Pb₃HgZnS₅ (R3m, No. 160) was studied in r²SCAN, where its harmonic mean of the directional hole effective masses equals 0.382 m_e. krypton (P6₃/mmc, No. 194) (at 2 GPa) was studied in r2SCAN+D3(BJ), where its harmonic mean of the directional hole effective masses equals 1.469 m_e. Within SCAN, Mg₂SnZnO₄ (P2/m, No. 10) (at 16 GPa) (remark: doubtful: the gap is so narrow that the bands may be inverted) is found to have a harmonic mean of the directional hole effective masses of 0.750 m_e. C₄H₇I₂NSe₂ (Cc, No. 9) (on the lattice of C4H7I2NS2) was studied in GGA-PBEsol, where its harmonic mean of the directional hole effective masses equals 4.304 m_e. Within SCAN+rVV10, C₅₆H₆₂Sn₂ (P1̄, No. 2) is found to have a harmonic mean of the directional hole effective masses of 0.817 m_e. Al₄NP₂As (Pmm2, No. 25) was studied in mBEEF (remark: doubtful), where its harmonic mean of the directional hole effective masses equals 0.415 m_e. Within GGA-PBEsol, Ba₃ZnO₄ (Amm2, No. 38) (remark: doubtful: two programs disagree under PBEsol) is found to have a harmonic mean of the directional hole effective masses of 1.923 m_e. LaSH (P6̄m2, No. 187) was studied in LDA, where its harmonic mean of the directional hole effective masses equals 0.396 m_e. Within r²SCAN, RbCdCl2Br (P4/mmm) (-1% uniaxial strain along [001]) is found to have a harmonic mean of the directional hole effective masses of 0.551 m_e, an energy relative to the unstrained structure of 0.610 meV/atom and an applied uniaxial stress (σ > 0 for tension) of -0.537 GPa. wolframite-type indium vanadate (P2/c, No. 13) (-1% biaxial strain in the (100) plane) was studied in mBJ, where its harmonic mean of the directional hole effective masses equals 1.617 m_e. Within GGA-PBEsol, LiAgGa₂Se₄ (I4̄, No. 82) is found to have a harmonic mean of the directional hole effective masses of 0.369 m_e, a Hill shear modulus of 18.01 GPa, an isotropic Young's modulus in the Voigt–Reuss–Hill (VRH) scheme of 47.99 GPa, an elastic modulus C11 of 64.33 GPa and an elastic modulus C12 of 38.49 GPa. C₁₀H₆I₆N₂O₂ (P1̄, No. 2) was studied in r2SCAN+D3(BJ), where its harmonic mean of the directional hole effective masses equals 2.726 m_e. post-perovskite MgGeO3 (Cmcm) (at 2 GPa) was studied in r²SCAN, where its harmonic mean of the directional hole effective masses equals 1.666 m_e. Cd₅Zn₂Se₇ (R3m, No. 160) (+0.5% biaxial strain in the (0001) plane) was studied in GGA-PBEsol, where its harmonic mean of the directional hole effective masses equals 0.170 m_e, its energy relative to the unstrained structure equals 0.250 meV/atom and its mean in-plane stress (negative in compression) equals 0.446 GPa. magnesium selenide (R3̄m, No. 166) was studied in LDA, where its harmonic mean of the directional hole effective masses equals 0.898 m_e. Within GGA-PBEsol, ScAgSe2 (P-3m1) (+1.5% biaxial strain in the (10-10) plane) is found to have a harmonic mean of the directional hole effective masses of 0.239 m_e, an energy relative to the unstrained structure of 3.161 meV/atom and a mean in-plane stress (negative in compression) of 1.692 GPa. Cl (Cmce) was studied in rev-vdW-DF2, where its harmonic mean of the directional hole effective masses equals 3.541 m_e. GaAlSe₂ (P6̄m2, No. 187) (-3% biaxial strain in the (0001) plane) was studied in r2SCAN+D3(BJ), where its harmonic mean of the directional hole effective masses equals 0.441 m_e, its median optical transition energy E_med equals 5.547 eV, its energy relative to the unstrained structure equals 18.96 meV/atom and its mean in-plane stress (negative in compression) equals -4.228 GPa. Si2CN4 (Aea2) (+1% uniaxial strain along [010]) was studied in r2SCAN+rVV10 (remark: doubtful), where its harmonic mean of the directional hole effective masses equals 2.316 m_e. C₁₀H₁₄N₄O₃ (P1̄, No. 2) (at 2 GPa) was studied in LDA (remark: doubtful), where its harmonic mean of the directional hole effective masses equals 5.718 m_e. CdZnGeSe4 (I-4) (-3% biaxial strain in the (001) plane) was studied in TASK (remark: doubtful), where its harmonic mean of the directional hole effective masses equals 0.777 m_e. Pb4GaTaO8 (Cmmm) (on the lattice of Ba4GaTaO8) was studied in mBJ, where its harmonic mean of the directional hole effective masses equals 0.639 m_e. anti-B-sesquioxide-type Mg3N2 (C2/m) was studied in mBJ (remark: doubtful), where its harmonic mean of the directional hole effective masses equals 0.774 m_e. Pb₅Se₄Te (I4/m, No. 87) was studied in GGA-PBEsol, where its harmonic mean of the directional hole effective masses equals 0.122 m_e. Within GAM, C8H7BrO2 (P-1) (at 2 GPa) (remark: doubtful) is found to have a harmonic mean of the directional hole effective masses of 2.551 m_e. Within rev-vdW-DF2, InAl₆BN₈ (P3m1, No. 156) is found to have a harmonic mean of the directional hole effective masses of 0.788 m_e. Within rev-vdW-DF2, SiF₂O₃S₂ (P3₁21, No. 152) is found to have a harmonic mean of the directional hole effective masses of 3.131 m_e. C₈H₁₈N₂O₄ (C2/m, No. 12) (at 2 GPa) was studied in mTASK (remark: doubtful), where its harmonic mean of the directional hole effective masses equals 4.044 m_e. Within rVV10, PbH₃F₂NOS (P1̄, No. 2) (at 0.5 GPa) (remark: doubtful) is found to have a harmonic mean of the directional hole effective masses of 3.740 m_e. CdMg₂Zn₂SeTe₄ (Cm, No. 8) was studied in r²SCAN, where its harmonic mean of the directional hole effective masses equals 0.384 m_e. MgNbFeAl (F-43m) was studied in HSE (remark: doubtful), where its harmonic mean of the directional hole effective masses equals 0.627 m_e. CaSnZn₂O₄ (Pmm2, No. 25) was studied in r²SCAN (remark: doubtful), where its harmonic mean of the directional hole effective masses equals 3.146 m_e.